amorphous Al2O3 with 7.2×10¹⁴ F atoms/cm², ligand transfer F* + SiCl3(CH3) → Cl* + SiFCl2(CH3), which hands Cl to a top Al atom (originally bonded to 2 O and 2 F), A = 1.11 nm² per surface cell
functional: RPBE//r2SCAN+rVV10
remark: r2SCAN+rVV10 missed its lab check on barriers; one patch of a glass that a learned potential made; the barrier may be largely the molecule's release from another site; the surface is metastable, as it has a lower form
activation barrier (from the adsorbed state): 0.70 eV
transition-state energy (relative to the separated reactants): 0.81 eV
reverse barrier (from the adsorbed products): 0.74 eV
overall barrier (largest rise from any state to a later one, desorption included): 0.81 eV

isolated neutral Ca–Ba atom pair, lowest unrestricted SCF solution located
functional: scalar-relativistic r2SCAN
remark: the basis may hold a barely bound electron too tightly
expectation value of S² (0.6 Å apart): 2.01

amorphous Ta2O5 surface with an OH density of 4.7 nm⁻², reaction OH* + aniline → NHPh* + H2O, slab cell with a surface area of 1.27 nm²
functional: r2SCAN+rVV10
remark: one patch of a glass that a learned potential made; the slab has a lower form
Bader charge of the reacting Ta atom at the transition state: 2.99 e
Bader charge of the reacting O atom at the transition state: -1.23 e
Bader charge of the reacting N atom at the transition state: -1.30 e
Bader charge of the reacting H atom at the transition state: 0.60 e

low-density SiO2 glass, one Cl2 molecule
functional: transition-state theory on PBE0-D3(BJ) on r2SCAN+rVV10 geometries
remark: not checked against measurements; the glass is a bond-switching model; may hold only below about 10^3 Pa; uncertain by an order of magnitude or more; a real film may be far more permeable
log10 of the permeability in mol/(m s Pa) (dilute gas, 25 °C, median over 5 cells): -14.4

the reaction NH* + O* → OH* + N* on Si-terminated NiSi2(111)
functional: RPBE//rev-vdW-DF2
remark: not checked against measurements
reaction energy (each species adsorbed separately): -0.09 eV

first intermediate in the aqueous cleavage of the Si-O bond of Si(OSiH3)2F-OSiH3 (a cluster model of SiO2) by F⁻, 3 further explicit waters, etchant at 1 mol/L, associative path; at this point: adduct
functional: B3LYP-D4/C-PCM
Si-O distance (bond to the leaving group): 1.675 Å

isolated neutral Ar–Zr atom pair, lowest electronic state found, head-on collision, vs. center-of-mass energy
functional: scalar-relativistic MP2
remark: not checked against measurements
distance of closest approach (at 1 eV): 2.331 Å
distance of closest approach (at 3 eV): 2.015 Å
distance of closest approach (at 10 eV): 1.693 Å
distance of closest approach (at 30 eV): 1.390 Å
distance of closest approach (at 100 eV): 1.072 Å
distance of closest approach (at 300 eV): 0.809 Å

O vacancy near the amorphous HfO2/amorphous InGaZnO4 interface, site in the amorphous InGaZnO4 film, 2.7 Å off interface 1, bonds to 1 gallium, 1 indium and 1 zinc
functional: HSE
remark: one site in one model; one charge is only metastable; the glass itself may hold the carrier; a lower structure may be missing; this method missed its lab check; includes rebonding
mass-weighted displacement ΔQ between the charge states (+2/0): 22.5 amu^½ Å

product adduct in the gas-phase ligand-exchange reaction of InF3 with Al(C2H5)3 to give In(C2H5)F2 and Al(C2H5)2F, total electron spin 0
functional: ωB97X-D3(BJ)
Al-F distance (bond that the reaction forms): 1.82 Å
Al-F Mayer bond order (bond that the reaction forms): 0.63

gaseous SeO2Br, name: bromodioxoselenium
functional: ωB97X-D3(BJ)
Hirshfeld charge on the Se atom: 0.59 e
Hirshfeld charge on each O atom: -0.28 e
Hirshfeld charge on the Br atom: -0.02 e
Hirshfeld spin population on the Se atom: 0.25
Hirshfeld spin population on each O atom: 0.26
Hirshfeld spin population on the Br atom: 0.23

4H-polytype SiC, (000-1) surface with bilayer steps, remaining dangling bonds terminated by H, reaction CH3Cl(g) → CH3* + Cl* (dissociative adsorption; CH3 goes to the C atom and Cl to the Si atom) at an atom of a step's edge and a top atom bonded to it (bare Si and bare C), lateral cell area of 2.62 nm²
functional: HSE06-D3(BJ)//r2SCAN+rVV10 with a ωB97M-V cluster correction
remark: not checked against measurements
adsorption energy before reaction (negative if bound): -0.64 eV
reaction energy (from the separated reactants to the product): -4.22 eV

gaseous Y(iPr-fmd)2, name: bis(N,N'-diisopropylformamidinato)yttrium
functional: ωB97M-V//ωB97X-D3(BJ)
Y 5s share of the orbital emptied by vertical ionization: 42 %
Y 4d share of the orbital emptied by vertical ionization: 37 %
share of the orbital emptied by vertical ionization that lies outside the free atoms' occupied shells: 15 %
root-mean-square radius of the orbital emptied by vertical ionization: 2.0 Å

amorphous In-Ga oxide (In:Ga = 1:1), O atom (bonded to 3 Ga at 1.84 to 2.07 Å), defect-free, quenched sample 1
functional: r²SCAN
remark: such values missed their lab check; a learned potential made the glass
quadrupole coupling C_Q of ¹⁷O: 4.65 MHz
field-gradient asymmetry η: 0.18

amorphous indium zinc oxide with an atomic In:Zn ratio of 2:1, O atom (bonded to 4 In; 3.25 Å from the defect) at interstitial H (charge -1; as H on metal; nearest metals Zn at 1.7 Å, In at 2.0 Å, Zn at 2.7 Å, In at 2.8 Å and In at 3.2 Å)
functional: r²SCAN
remark: such values missed their lab check; a learned potential made the glass; usually not the lowest form at this charge
quadrupole coupling C_Q of ¹⁷O: 4.12 MHz
field-gradient asymmetry η: 0.40

pristine CoSi2(111) terminated by a complete Si–Co–Si triple layer, surface Si atom (bonded to 3 Co and 3 Si, and to F of the adsorbate; level with the adsorbate-free surface's top heavy atom) beside reacted BF3 (split into BF2 (on Co) and F (on Si)), coverage = 0.91/nm2
functional: r2SCAN+rVV10
remark: other products may be lower
shortest bond length Si-Co: 2.31 Å
longest bond length Si-Co: 2.32 Å
shortest bond length Si-Si: 2.58 Å
longest bond length Si-Si: 2.59 Å
bond length Si-F (to the adsorbate): 1.61 Å

Si on Ru's site in a stack of amorphous HfO2 between Ru(0001) electrodes, electrode plane in contact with the oxide, interface 1, first shell of 1 Hf + 9 Ru, defect coverage 10.5×10¹³ cm⁻²
functional: LAK
remark: one site in one model
Bader charge of the Si atom: -0.09 e

gas-phase electron-impact dissociative ionization e + GaHI → GaI⁺ + H + 2e
functional: B2GP-PLYP-D3(BJ)//ωB97X-D3(BJ)
remark: not checked against measurements
thermochemical threshold energy at 0 K: 10.00 eV

amorphous InGaZnO4 (cooled at 270 K/ps), Ga atom (neighbours O at 1.83, 1.86, 1.89 and 1.91 Å; nearest metal Ga at 2.84 Å), defect-free, quenched sample 7
functional: r²SCAN
remark: not checked against measurements; a learned potential made the glass
initial-state Ga 1s binding-energy shift (relative to its element's mean in the defect-free film): 0.63 eV

a-SiOCN (11 at.% H, Si40O40N18C10H14 supercell), one CO molecule, at one cell's bottleneck, in a ring of 9 Si, 2 C, 4 N and 3 O atoms, centred 1.94 Å from the nearest atom of the undisturbed glass, closest contact C to H 2.32 Å
functional: r2SCAN+rVV10
remark: the glass is a bond-switching model; for the intact gas, which may also react with the glass
length of the hop over the barrier: 4.9 Å
largest net move of an atom of the glass in the hop over the barrier: 0.5 Å
barrier of that single hop from its shallower side (at coarser settings): 0.33 eV
barrier of that single hop from its deeper side (at coarser settings): 1.07 eV

decomposition of surface-bound CH3C to surface CH3 and a C adatom on Si-terminated tetragonal WSi2(112)
functional: harmonic transition-state theory on RPBE//rev-vdW-DF2
log10 of the forward rate constant in s⁻¹ (200 °C): -10.1
log10 of the forward rate constant in s⁻¹ (300 °C): -5.9
log10 of the forward rate constant in s⁻¹ (400 °C): -3.0

Sc-doped wurtzite AlN with Sc on 25% of cation sites, (0001) film, in-plane biaxial strain +2%, a single quasi-random Al36Sc12N48 configuration
functional: DFT-LDA
remark: not checked against measurements
lattice constant a: 3.267 Å
lattice constant c: 4.812 Å

the gas-phase dissociative ionization e⁻ + Se(NHMe)2 → Se(NHMe) + NHMe⁺ (rearranged) + 2 e⁻
functional: r2SCAN-D4//ωB97X-D3(BJ)
remark: not checked against measurements
thermochemical threshold energy at 0 K: 8.07 eV

monoclinic hafnium(IV) oxide in P21/c, no. 14, O vacancy neighboring Si incorporated on the Hf sublattice, charge +1, spin 1/2, on the O site with 3 Hf at a mean 2.08 Å, about C1 symmetry, nucleus: O with 4 Hf at 2.16 to 2.29 Å, 5.89 Å from the atom with the most spin
functional: HSE
remark: this charge is never the stable one
principal ¹⁷O hyperfine value (smallest in size): -18.0 MHz
principal ¹⁷O hyperfine value (middle in size): -18.1 MHz
principal ¹⁷O hyperfine value (largest in size): -22.5 MHz
core-polarization part of the isotropic ¹⁷O hyperfine coupling: 0.79 MHz

polar orthorhombic (Pca21) ZrO2 with Al on 3.12% of the cation sites and F on 1.56% of the anion sites, zero stress, single Zr31AlO63F SQS, homogeneous polarization switching via Pbcm, O ions crossing the cation planes
functional: HSE06 on r2SCAN+rVV10 geometries
computed band gap (at the transition state): 5.52 eV